## Pd3Pb3Bi4 (space group I4/m), slab: large
r²SCAN results
remark: +1.08 eV on another face
r2SCAN adsorption energy of H relative to that of CO: 1.38 eV